Relaxed structures from a DFT study of Ga on Ti's site next to a vacancy of O in TiO2 (P42/mnm)

They can include metastable forms, forms that only their symmetry keeps from distorting, and reference structures, such as a clean host or a free molecule. Many lattices were held, and may come from another functional. Learned potentials proposed many of the starting structures, and made any amorphous part.

A supercell with the defect (1 Ga, 95 O and 47 Ti atoms, charge +2, net moment 1 μB), relaxed in HSE06:
143
Lattice="0 9.1924 8.8595 9.1924 0 -8.8595 0 9.1924 -8.8595" pbc="T T T"
O 7.807 7.859 -14.786
O 8.306 5.502 -13.282
O 5.501 8.305 -13.299
O 8.334 10.048 -13.293
Ti 7.011 11.428 -13.32
O 7.793 7.8 -11.794
Ti 4.555 9.193 -11.817
O 6.016 10.587 -11.826
O 7.794 12.365 -11.838
Ti 9.129 13.783 -11.817
Ti 9.14 9.202 -11.681
O 8.284 5.478 -10.33
Ti 6.937 6.945 -10.305
O 5.482 8.294 -10.334
O 3.689 10.075 -10.348
O 8.296 10.09 -10.306
Ti 6.817 11.436 -10.338
O 5.502 12.884 -10.326
O 8.302 14.691 -10.349
O 5.974 6.005 -8.859
O 3.163 7.799 -8.858
O 7.781 7.777 -8.855
Ti 4.56 9.124 -8.862
O 5.998 10.6 -8.862
O 3.167 12.353 -8.856
O 7.783 12.385 -8.86
Ti 9.171 13.728 -8.865
O 6.018 15.208 -8.858
O 7.803 3.147 -8.823
Ti 6.676 2.517 -7.389
O 5.43 3.767 -7.389
O 3.666 5.525 -7.378
O 8.277 5.476 -7.381
Ti 2.282 6.913 -7.388
Ti 6.862 6.853 -7.394
O 5.477 8.296 -7.383
O 3.685 10.078 -7.378
O 8.3 10.082 -7.394
Ti 2.243 11.434 -7.421
Ti 6.88 11.519 -7.394
O 5.497 12.89 -7.391
O 8.308 14.702 -7.383
O 0.846 8.347 -7.346
Ti 6.932 16.115 -7.344
O 6.055 1.379 -5.96
O 7.812 3.13 -5.956
Ti 9.084 9.131 -5.963
O 3.185 3.215 -5.903
O 1.399 6.017 -5.895
O 5.975 6.005 -5.897
O 3.174 7.792 -5.892
O 7.783 7.785 -5.916
Ti 4.627 9.26 -5.915
O 1.335 10.576 -5.916
O 6.006 10.597 -5.904
O 3.191 12.362 -5.912
O 7.791 12.378 -5.902
Ti 4.531 13.656 -5.932
O 6.04 15.218 -5.915
Ti 4.531 4.578 -5.825
Ti 0.176 9.015 -5.703
O 5.486 3.697 -4.451
O 8.311 10.071 -4.455
O 3.726 14.658 -4.453
O 3.708 0.898 -4.44
O 0.895 3.705 -4.427
O 3.71 5.48 -4.401
O 8.292 5.484 -4.441
Ti 2.43 6.879 -4.415
Ti 6.805 6.867 -4.412
O 5.489 8.299 -4.427
O 3.697 10.085 -4.424
Ti 2.221 11.491 -4.395
Ti 6.994 11.497 -4.431
O 0.887 12.881 -4.444
O 5.503 12.879 -4.431
Ti 2.398 16.044 -4.45
Ti 6.827 16.077 -4.438
O 0.941 8.246 -4.334
Ti 0.003 4.644 -2.955
O 6.01 5.998 -2.951
Ti 4.589 9.232 -2.961
O 3.185 12.386 -2.966
Ti 4.672 13.786 -3.009
O 1.427 15.16 -2.993
O 5.993 15.189 -2.974
O 3.219 16.954 -2.993
O 3.2 3.184 -2.943
Ti 4.653 4.51 -2.917
O 1.42 5.986 -2.935
O 3.21 7.774 -2.938
O 7.792 7.828 -2.943
O 1.397 10.598 -2.945
O 6.024 10.585 -2.924
O 7.798 12.36 -2.93
O 0.96 17.429 -1.617
Ti 2.338 2.343 -1.453
O 0.89 3.702 -1.472
O 3.721 5.478 -1.473
Ti 2.295 6.844 -1.475
Ti 6.955 6.973 -1.469
O 0.898 8.3 -1.461
O 5.493 8.301 -1.469
O 3.714 10.103 -1.47
Ti 2.347 11.539 -1.483
Ti 6.772 11.567 -1.473
O 0.891 12.898 -1.474
O 5.476 12.91 -1.464
O 3.699 14.691 -1.512
Ti 2.235 16.015 -1.521
O 8.315 10.079 -1.418
Ga 0.219 18.182 -0.113
O 1.342 1.385 0.005
Ti 0 4.551 -0.005
Ti 4.648 4.718 0.013
O 1.41 5.995 0.001
O 3.199 7.783 0.004
O 7.816 7.858 -0.015
Ti 4.602 9.15 -0.003
Ti 0.081 9.223 0.038
O 1.409 10.598 0.006
O 6.043 10.587 0.034
O 3.19 12.416 -0.006
Ti 4.458 13.92 -0.024
O 1.392 15.219 -0.006
O 0.899 3.703 1.476
O 3.715 5.478 1.477
Ti 2.31 6.892 1.467
O 0.899 8.292 1.473
O 5.491 8.296 1.469
O 3.712 10.106 1.477
Ti 2.295 11.468 1.503
O 0.893 12.905 1.474
Ti 0.028 4.64 2.943
O 1.416 5.985 2.935
O 3.209 7.776 2.936
Ti 4.609 9.218 2.949
O 1.412 10.608 2.947
Ti 0.032 13.849 2.944
O 0.914 8.274 4.377
Ti 2.219 11.478 4.433
Ti 0.111 9.11 5.76
O 1.364 10.593 5.902
